DFT results

| compound | case | functional | remark | result |
|---|---|---|---|---|
| bare Cu(111) | reaction TaCl5 → TaCl4* + Cl*, 0.88 nm² cell, gas at 10 Pa | transition-state theory on optB88-vdW//r2SCAN+rVV10 | r2SCAN+rVV10 missed its lab check on sticking probabilities | Arrhenius activation energy of the reaction from the adsorbed state (250 °C) 0.23 eV; log10 of the rate constant of the reaction from the adsorbed state in s⁻¹ (250 °C) 10.2; log10 of the reverse rate constant in s⁻¹ (250 °C) 7.0; log10 of the forward rate per site in s⁻¹, ignoring the reverse reaction (250 °C) 4.1 |
| bare W(110) | reaction Hf(NEtMe)4 → C12H31HfN4* + H* (by C-H scission; Hf(NEtMe)4 = tetrakis(ethylmethylamido)hafnium) at a full inhibitor layer of 3-hexyne (bound by hexyne → C6H9* + ½ H2; 3.4 per nm²), 1.48 nm² cell, gas at 10 Pa | transition-state theory on r2SCAN+rVV10 | not checked against measurements; with estimated vibrations | Arrhenius activation energy of the reaction from the adsorbed state (250 °C) 1.86 eV; log10 of the prefactor of the reaction from the adsorbed state in s⁻¹ (250 °C) 9.4; log10 of the rate constant of the reaction from the adsorbed state in s⁻¹ (250 °C) -8.5; log10 of the reverse rate constant in s⁻¹ (250 °C) 5.2; log10 of the reaction probability per collision (250 °C) -21.9 |
| amorphous Si3N4 with 4.3 NH2 and 4.3 NH per nm² | reaction N-H* + Ru(EtCp)2 → N-Ru(EtCp)* + EtCpH (Ru(EtCp)2 = bis(ethylcyclopentadienyl)ruthenium) at a full inhibitor layer of HCOOH (bound by HCOOH + NH2* → CHO2* + NH3; 4.3 per nm²), 1.16 nm² cell, gas at 10 Pa | transition-state theory on optB88-vdW//r2SCAN+rVV10 | not checked against measurements; its edge-sharing tetrahedra may be unusually reactive; one patch of a glass that a learned potential made; the slab has a lower form; with estimated vibrations | Arrhenius activation energy of the reaction from the adsorbed state (250 °C) 2.59 eV; log10 of the rate constant of the reaction from the adsorbed state in s⁻¹ (250 °C) -12.1; log10 of the reverse rate constant in s⁻¹ (250 °C) 4.6; Arrhenius activation energy of desorption of the gaseous product (250 °C) 1.34 eV; log10 of the rate constant of desorption of the gaseous product in s⁻¹ (250 °C) 5.5; log10 of the reaction probability per collision (250 °C) -18.7 |
| bare Ru(0001) slab | reaction HfCp2Me2 → C12H15Hf* + H* (by C-H scission; HfCp2Me2 = bis(cyclopentadienyl)dimethylhafnium) at a full inhibitor layer of pyridine (bound by pyridine → pyridine*; 2.5 per nm²), surface cell area 1.57 nm², p = 10 Pa | transition-state theory on rev-vdW-DF2//r2SCAN+rVV10 | not checked against measurements; the inhibitors move aside, over an unknown barrier; with estimated vibrations | Arrhenius activation energy of the reaction from the adsorbed state (250 °C) 1.46 eV; log10 of the rate constant of the reaction from the adsorbed state in s⁻¹ (250 °C) -3.5; log10 of the reverse rate constant in s⁻¹ (250 °C) 1.2; log10 of the reaction probability per collision (250 °C) -16.0 |